Computed values

zirconium diselenide [P-3m1] / MACE-MPA-0+D3(BJ) (machine-learned potential) / volume per atom: 24.6 Å3/atom
MgZnO2 [Pmmn] / rigid-ion Morse (force field) / volume per atom: 9.3 Å3/atom